DFT results

8-formula-unit anatase TiO2 cell containing 1 Sr_Ti and 2 F_O, lowest-energy configuration found, zero stress by r²SCAN+rVV10 (remark: this method missed its lab check; these methods wrongly put other TiO2 phases below rutile) → energy relative to rutile -116.0 meV per formula unit